compound & symmetry & theory & offset of the lowest direct gap above the band gap computed with DD-r²SCANH [eV] \\
\hline
lead cobalt tantalum oxide (Pb2CoTaO6) & Fm-3m & DD-r2SCANH with spin-orbit coupling & 0.00 \\
Li3SbAs2O9 & P-3 & DD-r2SCANH with spin-orbit coupling & 0.11 \\